DFT results

Within r2SCAN, Y₄Si₃ (space group I4̄3d) is found to have a bulk modulus K of 73 GPa.
Within r²SCAN+rVV10, Li₂ZnSiTe₄ (space group I4̄) is found to have an average volume per atom of 28.8 Å^3/atom.
Fe₈Ga (space group R3̄) was studied in r2SCAN, where its net magnetization equals 2.27 μB/atom.
a Cu₆ZnSi(110) slab (space group Fm3̄m) was studied in r2SCAN, where its work function φ equals 4.54 eV.